VAu3 in Pm-3m was studied in DFT-PBEsol, where its lowest optical phonon at the zone centre (negative if imaginary) equals 81.49 cm⁻¹. Within HSE03, H6VO3F3 in R3m is found to have a computed band gap of 3.4 eV.